Calculated properties

We ran PBEsol on polar Pca2₁ Hf$_{0.5}$Zr$_{0.5}$O$_2$ with cation-site fractions of 6.25% Y and 6.25% Ta (uniform switching through the tetragonal structure, (001) film, ε$_{biax}$ = -2%, one quasirandom Hf$_{14}$Zr$_{14}$Y$_2$Ta$_2$O$_{64}$ cell) (remark: the same calculation in r2SCAN+rVV10 missed its lab check; real films switch at far lower fields) and found that its intrinsic coercive field from the path's steepest slope (forward) is 12.8 MV/cm and its intrinsic coercive field from the path's steepest slope (backward) is 12.5 MV/cm.
We ran ωB97M-V/SMD//B3LYP-D4 on In-O bond breaking by H$_2$O$_2$(aq), without O-O scission, in In$_2$O$_3$ modeled as an InF$_2$(H$_2$O)-OIn(OH)$_2$(H$_2$O) cluster (1 M etchant, 3 more waters treated explicitly, bond from the metal to the incoming group forms first) (remark: this method missed its lab check; the change with temperature is unreliable; a structure keeps a stray imaginary mode; the metal has fewer neighbors than in many solids, so may react far more easily than its film; the metal may hold too few waters; ωB97M-V's barriers on metals are below measured ones; forms with a further bridge, which can be much lower, were left out) and found that its Gibbs energy barrier at 80 °C (largest rise from the reactants or any minimum reached first) is 45.2 kJ/mol and its log10 of the Eyring rate per bond in s⁻¹ (80 °C, 1 mol/L of etchant) is 6.2.
When an ordered monolayer of the amine C12H27N (R-NH2 → RNH2*, R = dodecyl) on bare monoclinic ZrO2(001) is calculated with BEEF-vdW on rev-vdW-DF2 geometries (remark: this kind of calculation missed its lab check; at one density or more, includes a rearrangement of the surface), the packing density with the lowest energy per molecule (out of 2.48 and 3.73) is 2.48 molecules/nm².
When the V-O pair (V on Cu's site and interstitial O) in Cu in Fm-3m (108-site supercell, 1.80 Å apart, sharing 4 host neighbours, O beside 5 Cu) is calculated with PBEsol on rescaled r²SCAN geometries (remark: not checked against measurements), the binding energy (positive if they attract) is 1.163 eV.
We ran optB88-vdW//rev-vdW-DF2 on the H-elimination step cyclo[C(CH$_3$)CH(O)CHCHCH]* → cyclo[C(CH$_3$)CH(O)CHCCH]* + H* on an Ir(100) slab (remark: not checked against measurements) and found that its reaction energy (each species adsorbed separately) is 0.36 eV.
We ran rev-vdW-DF2 on the band of the Al-C stretch of CH3 bonded to Al (mixed with the rock of CH3 bonded to Al; one mode per cell) at the reacting site after the step AlMe3 → AlMe2* + Me* on bare Rh(111) (1.0 nm² cell) (remark: the product may have lower forms) and found that its mean length of the stretching bonds is 1.959 Å.
When interstitial O near the SiO$_2$/Si$_{0.75}$Ge$_{0.25}$(110) interface, with Si$_{0.75}$Ge$_{0.25}$ strained to match Si (host a-SiO$_2$, depth from interface 1: 3.3 Å, bonded neighbors: 2 Si at q = 0, 2 Si at q = -2) is calculated with HSE06 (remark: one site in one model; its rebonding leaves an atom further out short of a bond; this method missed its lab check; includes rebonding), the vertical level above valence band of Si0.75Ge0.25 (charge -1 to 0) is 0.04 eV, the relaxation energy after the vertical transition (charge -1 to 0) is 0.36 eV and the mass-weighted displacement ΔQ between the charge states (0/-1) is 4.4 amu^½ Å.
We ran DD-r²SCAN on a complex of an interstitial H atom and a N substitutional on O in alpha-quartz silica (net magnetization 1 μB (q = -1), 0 μB (q = -2), metastable geometry for q = -2) (remark: one charge is never the lowest (negative U); the pair isn't bound at some charges; one vibration describes it poorly; from an extrapolated curve; such barriers missed their lab check, and real ones can be far lower) and found that its Marcus capture barrier (electron capture at charge -1) is 0.05 eV and its Marcus capture barrier (hole capture at charge -2) is 1.66 eV.